Simulation summary

Compound; Space group; Theory; Elastic Debye temperature [K]
MnFe2Co; P3m1; DFT (PBEsol); 668.7